Simulation summary

W$_{2}$MoSi$_{6}$(110) slab in Fmmm, #69, 3.9 Å thick film; PBEsol; work function Φ 4.99 eV
SrSO3 in P21/m, (010) surface, 7.9 Å film; PBEsol; ⟨d$_{NN}$⟩ 1.732 Å; distance between the top and bottom atomic planes of the slab 7.459 Å; shortest interatomic distance 1.518 Å
HfZr$_{2}$TiN$_{2}$ in Amm2, #38, boron substituting for nitrogen (BN) (next to 2 Hf, 2 Ti and 2 Zr), 1 in every 8 substituted; PBEsol; ΔE$_{sub}$ 2.87 eV
anatase hafnium dioxide(001) slab in I4$_{1}$/amd, #141, 7.8 Å thick film; r2SCAN; conduction band minimum below the vacuum level 1.89 eV; vs experiment: HfO2 (phase not stated): electron affinity = 2.5 eV
CrSi in P213, (001) surface, 6.8 Å film; WC (remark: doubtful); work function Φ 4.39 eV; vs experiment: CrSi (P213): work function = 3.47 eV (298 K)
β-germanium(IV) nitride in P6$_{3}$/m, #176, oxygen substituting for nitrogen (ON) (site 2 of 2), 1 in every 16 substituted; PBE; lattice parameter a 8.196 Å; c-axis length 3.149 Å; mean dopant-site bond length (CN = 3) 1.939 Å; relative change in volume per atom 1.792 %
CaPbHfTiO$_{6}$ in Pm, #6; PBEsol; Ti–neighbour distance averaged over the 5 closest atoms 1.930 Å; Hf–neighbour distance averaged over the 5 closest atoms 2.024 Å
HfZrTiGeO$_{8}$ in P222, #16; r2SCAN+rVV10 (remark: doubtful); m$_{h}$* (harmonic average over directions) 2.659 mₑ
orthorhombic nickel monosilicide in Pnma, #62; RPBE; density of states N(E) averaged over approximately E$_{F}$ ± 0.4 eV 0.292 states/eV per atom
HfZrO$_{4}$ (hafnium zirconate), (010) slab, film thickness ca. 7 Å, Miller indices {100} in the underlying tetragonal lattice, Se substitution at the outermost O positions; revTPSS; VBM depth below vacuum 4.46 eV
Hg$_{4}$STe$_{3}$ in Fmm2, #42; r2SCAN+D3(BJ); V/N 32.4 Å³/atom
Ca3As2O8 in R-3m; PBEsol (remark: doubtful); m$_{h}$* (harmonic average over directions) 2.187 mₑ
MnGa$_{4}$ in R-3m, #166, zinc substituting for gallium (ZnGa), 1 in every 24 substituted; PBEsol; lattice parameter a 7.810 Å; c-axis length 4.805 Å; mean dopant-site bond length (CN = 2) 2.443 Å; relative change in volume per atom -0.257 %
Ir$_{3}$PtAg$_{4}$ in P-6m2, #187; PET-OMat-S (machine-learned potential); single-crystal elastic constant C44 31.38 GPa; highest Γ-point phonon frequency of the simulation cell 215.7 cm⁻¹; mixing enthalpy with respect to P-6m2 IrAg and P-6m2 PtAg 16.22 meV atom⁻¹; Poisson's ratio (Voigt–Reuss–Hill average) 0.350; isotropic aggregate V$_{P}$ 4.121 km s⁻¹; S-wave velocity of the polycrystalline material 1.979 km s⁻¹
In2GaAlN4 in I-4; PBE; lattice parameter a 4.782 Å; c-axis length 9.374 Å
wurtzite GaAs in P63mc; PBE0@PBE; calculated bandgap 1.87 eV; vs experiment: GaAs (F-43m): band gap = 1.42 eV (300 K)
Hg3Mg3Se5S in P31m; LDA (remark: doubtful: it includes the strain energy of another functional's geometry); mixing enthalpy with respect to P3m1 HgMgS$_{2}$ and P3m1 HgMgSe$_{2}$ 7.121 meV atom⁻¹
SnGeSb4Te8 in Cm, sheet, 1 layer; PBE+D3 (remark: doubtful); conduction band minimum below the vacuum level 4.69 eV
Ra (radium), (110) slab, t ≈ 11 Å, outermost Ra atoms replaced with Mo; r2SCAN; total magnetic moment per atom 3.35 μB/atom
Tl$_{2}$NiSnTe$_{4}$(100) slab in I-42m, #121, 4.2 Å thick film; PBEsol; density of states N(E) averaged over approximately E$_{F}$ ± 0.2 eV 0.878 states/eV per atom; largest local magnetic moment (spin contribution) 0.941 Bohr magnetons
Mg$_{17}$La$_{2}$ in P6$_{3}$/mmc, #194, neutral vacancy on the lanthanum sublattice (VLa) (18-fold site), 38-site supercell, μ_La at the La-rich limit; PBE; ΔE$_{f}$ 2.45 eV
Ga2Al3As4Sb in Cm, Zn substituting for Ga (site 1 of 2), 1 in 6; LAK; calculated width of the largest electronic gap close to E$_{F}$ 1.155 eV; calculated energy separation between the highest filled and lowest empty states 0.000 eV
C15 NbCr$_{2}$ in Fd-3m, #227; RPBE (remark: doubtful); density of states N(E) averaged over approximately E$_{F}$ ± 0.4 eV 0.996 states/eV per atom
Na$_{2}$CuF$_{4}$(010) slab in P2$_{1}$/c, #14, 4.6 Å thick film; PBEsol; largest local magnetic moment (spin contribution) 0.674 Bohr magnetons